monoclinic Ag₂Ga₂S₃Se (C2, no. 5) by DFT-r2SCAN -> elastic tensor component C44 24.7 GPa, elastic tensor component C55 16.3 GPa, elastic tensor component C66 25.9 GPa, elastic tensor component C15 -9.4 GPa, elastic tensor component C25 -0.7 GPa, elastic tensor component C35 2.3 GPa